Calculated properties

DFT-PBE gives the (11-20) surface of SnSiGe2 (P3m1) (8.2 Å film, hydrogen-capped) an E_vac − E_CBM of 3.40 eV.
HSE06@PBE predicts that the (110) surface of SnSiO4 (C2221) (5.1 Å film) has an E_vac − E_CBM of 5.15 eV.
DFT-PBEsol predicts that the Br2Cl3K5(100) surface (Immm) (6.7 Å thick layer) has an E_vac − E_CBM of 1.58 eV.
PBE+D3(BJ) predicts that an ultrathin sheet of beta-GaSe (P63/mmc) (2 monolayers) has an E_vac − E_CBM of 3.95 eV. In the lab, GaSe (phase not stated) shows an electron affinity of 3.35 eV.